Computed values

crystal & space group & method & result \\
\hline
TaRuRhPd & Pmmm & r2SCAN meta-GGA & bulk modulus 273 GPa \\
C6H6Cl2FeN2S2 & C2/c & r2SCAN+rVV10 & energy of formation -0.17 eV/atom \\